Computed values

* a-Ga2O3, metal with a share of the trapped electrons at an O vacancy holding one H (charge -1; with two electrons trapped on metals): HSE06 on r2SCAN geometries (remark: such values missed their lab check; a learned potential made the glass; some sites aren't minima in HSE06; some sites include a lasting rearrangement of the glass) absolute ⁷¹Ga C_Q (mean of 52 sites where that metal is Ga) 26.5 MHz, minimum absolute ⁷¹Ga quadrupolar coupling constant C_Q among 52 sites where that atom is Ga 11.8 MHz, maximum magnitude of C_Q(⁷¹Ga) over 52 such Ga sites 41.5 MHz, SD (1σ) of absolute ⁷¹Ga C_Q values (52 Ga sites) 6.5 MHz, mean abs. C_Q(⁷¹Ga), 3 GaO_2H_1 sites 25.5 MHz, mean magnitude of the ⁷¹Ga quadrupole coupling constant C_Q over the 37 sites bonded to 3 O 26.8 MHz
* a-In–Ga–Zn–O with cation ratio In:Ga:Zn = 1:4:1, nearest metal to an H on metal at an O vacancy holding one H (charge +1): r²SCAN (remark: such values missed their lab check; a learned potential made the glass) absolute ⁷¹Ga C_Q (mean of 21 sites where that metal is Ga) 21.2 MHz, minimum absolute ⁷¹Ga quadrupolar coupling constant C_Q among 21 sites where that atom is Ga 11.3 MHz, maximum magnitude of C_Q(⁷¹Ga) over 21 such Ga sites 28.4 MHz, SD (1σ) of absolute ⁷¹Ga C_Q values (21 Ga sites) 4.9 MHz, mean abs. C_Q(⁷¹Ga), 14 GaO_3H_1 sites 22.5 MHz, mean abs. C_Q(⁷¹Ga), 7 GaO_4H_1 sites 18.7 MHz
* non-crystalline In-Ga oxide of metal composition In:Ga = 3:1, metal atom (of those within 4 Å) whose 1s level changes most at an O vacancy (charge +2): HSE06 on r2SCAN geometries (remark: such values missed their lab check; a learned potential made the glass; some sites aren't minima in HSE06; some sites include a lasting rearrangement of the glass) absolute ⁷¹Ga C_Q (mean of 8 sites where that metal is Ga) 20.7 MHz, minimum absolute ⁷¹Ga quadrupolar coupling constant C_Q among 8 sites where that atom is Ga 10.8 MHz, maximum magnitude of C_Q(⁷¹Ga) over 8 such Ga sites 31.6 MHz, SD (1σ) of absolute ⁷¹Ga C_Q values (8 Ga sites) 7.3 MHz, mean magnitude of the ⁷¹Ga quadrupole coupling constant C_Q over the 5 sites bonded to 4 O 23.1 MHz, mean magnitude of the ⁷¹Ga quadrupole coupling constant C_Q over the 3 sites bonded to 5 O 16.6 MHz